Computed values

When MnFe (P4/mmm) is calculated with TM (remark: doubtful), the energy of mixing from Fe and Mn in the Fm-3m structure is -29.42 meV/atom.